PBEsol gives monoclinic Ag2CoLa4 [No. 12] (at 6 GPa) a calculated band gap Eg of 0.00 eV.
HSE06 gives orthorhombic Ga4InP2As3 [No. 44] a calculated lowest direct bandgap of 1.363 eV.
r²SCAN predicts that triclinic Ga2CdZnCu2S6 [No. 1] (-1.2% biaxial strain in the (001) plane) has a directionally averaged hole effective mass (harmonic mean) of 0.509 m_e, a total energy per atom referenced to zero strain of 2.785 meV atom⁻¹ and a half-trace of the in-plane stress tensor (compression negative) of -1.910 GPa.
SCAN+rVV10 gives tetragonal Ni5Fe2Cr [No. 139] (-2% biaxial strain in the (001) plane) a magnetization M of 1.33 Bohr magnetons per atom.